Crystal & Case & Method & Remark & Result \\
\hline
low-density a-InGaZnO4 model with ρ = 4.75 g·cm⁻³ & O atom (bonded to 2 In and 1 Ga; 3.40 Å from the defect) at an O vacancy (charge +2; the missing O was bonded to 3 In and 1 Ga; nearest metals In at 2.0 Å, Ga at 2.2 Å, In at 2.4 Å, In at 2.8 Å and Zn at 3.5 Å) & LAK on r²SCAN geometries & such values missed their lab check; a learned potential made the glass & quadrupole coupling C_Q of ¹⁷O 3.40 MHz \\
amorphous multicomponent oxide with In, Ga and Zn cations in a mole ratio of 2:2:1 & O atom (of a hydroxyl; neighbours Zn at 2.01 Å (which has 4 O), In at 2.14 Å (6 O), In at 2.54 Å (6 O); H at 0.981 Å; 0.98 Å from the defect) at interstitial H (charge -1; as a hydroxyl; nearest metals Zn at 2.5 Å, In at 2.7 Å, Zn at 2.7 Å, In at 3.0 Å and Ga at 3.1 Å) & r²SCAN & such values missed their lab check; a learned potential made the glass; metals trap two of the electrons, and in HSE06 such forms are almost never as stable as charge +1 & quadrupole coupling C_Q of ¹⁷O -5.76 MHz; field-gradient asymmetry η 0.43 \\
amorphous In-Ga-Zn oxide (In:Ga:Zn = 2:1:1) & O atom (bonded to 1 In, 1 Ga and 1 Zn; 2.94 Å from the defect) at an O vacancy holding one H (charge -1; as H on metal; the missing O was bonded to 2 In and 2 Zn; nearest metals Zn at 1.5 Å, Zn at 2.1 Å, In at 2.5 Å, In at 2.5 Å and In at 2.9 Å) & r²SCAN & such values missed their lab check; a learned potential made the glass; it may ionize in a larger cell; metals trap two of the electrons, and in HSE06 such forms are almost never as stable as charge +1; includes a lasting rearrangement of the glass & quadrupole coupling C_Q of ¹⁷O 5.25 MHz; field-gradient asymmetry η 0.41 \\
amorphous In-Ga-Zn oxide (In:Ga:Zn = 1:2:1) & O atom (neighbours Zn at 1.98 Å (which has 5 O), Ga at 2.01 Å (5 O), In at 2.18 Å (5 O), In at 2.25 Å (5 O); 2.79 Å from the defect) at an O vacancy (charge +2; the missing O was bonded to 3 In; nearest metals In at 2.3 Å, In at 2.5 Å, In at 2.7 Å, Ga at 3.3 Å and Ga at 3.9 Å) & LAK on r²SCAN geometries & such values missed their lab check; a learned potential made the glass & quadrupole coupling C_Q of ¹⁷O -1.75 MHz; field-gradient asymmetry η 0.75 \\
amorphous multicomponent oxide with In, Ga and Zn cations in a mole ratio of 1:3:2 & O atom (bonded to 2 In and 1 Zn; 2.55 Å from the defect) at an O vacancy (charge +2; the missing O was bonded to 1 In, 1 Ga and 1 Zn; nearest metals In at 2.2 Å, Ga at 2.5 Å, Zn at 2.7 Å, Zn at 3.0 Å and Ga at 3.8 Å) & LAK on r²SCAN geometries & such values missed their lab check; a learned potential made the glass; includes a lasting rearrangement of the glass & quadrupole coupling C_Q of ¹⁷O 5.67 MHz \\
amorphous Ga2O3 & O atom (bonded to 4 Ga; 3.16 Å from the defect) at an O vacancy holding one H (charge -1; as H on metal; the missing O was bonded to 3 Ga; nearest metals Ga at 1.7 Å, Ga at 1.9 Å, Ga at 2.3 Å, Ga at 3.4 Å and Ga at 3.6 Å) & r²SCAN & such values missed their lab check; a learned potential made the glass; metals trap two of the electrons, and in HSE06 such forms are almost never as stable as charge +1 & quadrupole coupling C_Q of ¹⁷O -2.62 MHz; field-gradient asymmetry η 0.82 \\
amorphous multicomponent oxide with In, Ga and Zn cations in a mole ratio of 5:1:6 & O atom (bonded to 1 Ga and 2 Zn; to 1 In, 1 Ga and 2 Zn without the defect; 3.75 Å from the defect) at an O vacancy holding one H (charge -1; as H on metal; the missing O was bonded to 2 In and 2 Zn; nearest metals Zn at 2.0 Å, Zn at 2.1 Å, In at 2.1 Å, In at 2.3 Å and In at 3.7 Å) & LAK on r²SCAN geometries & such values missed their lab check; a learned potential made the glass; metals trap two of the electrons, and in HSE06 such forms are almost never as stable as charge +1; includes a lasting rearrangement of the glass & quadrupole coupling C_Q of ¹⁷O 4.09 MHz \\
amorphous multicomponent oxide with In, Ga and Zn cations in a mole ratio of 10:1:1 & O atom (bonded to 2 In and 1 Ga at 1.80 to 2.16 Å), defect-free, quenched sample 4 & r²SCAN & such values missed their lab check; a learned potential made the glass & quadrupole coupling C_Q of ¹⁷O 4.75 MHz; field-gradient asymmetry η 0.57 \\
amorphous multicomponent oxide with In, Ga and Zn cations in a mole ratio of 4:1:1 & O atom (bonded to 3 In and 1 Ga; 2.45 Å from the defect) at interstitial H (charge +1; as a hydroxyl; nearest metals In at 2.6 Å, Zn at 2.6 Å, In at 2.7 Å, In at 2.8 Å and Ga at 3.2 Å) & HSE06 on r²SCAN geometries & such values missed their lab check; a learned potential made the glass & quadrupole coupling C_Q of ¹⁷O 2.34 MHz \\